Calculations on triclinic In5AlPNAs3Sb [P1] with DFT-PBEsol (remark: doubtful: it includes the strain energy of another functional's geometry) yield an AlIn5P2As3Sb–AlIn5N2As3Sb mixing energy (P1 endmembers as reference) of 8.980 meV/atom.